Calculated properties

Formula, Space group, Case, Functional, Result, experiment
rock-salt InN, Fm3̄m, on the lattice of ScN, MACE-MPA-0 (machine-learned potential), longitudinal wave speed c_L in a polycrystal 7.382 km s⁻¹; transverse elastic wave velocity in the polycrystal 3.870 km s⁻¹; θ_D from elastic constants 570.6 K, unstrained InN (P63mc): Debye temperature = 660 K (298 K)
ilmenite MgTiO₃, -, at 5 GPa, PBE, calculated electronic band gap 3.7 eV, MgTiO3 (R-3) at ambient pressure: band gap = 3.7 eV (298 K)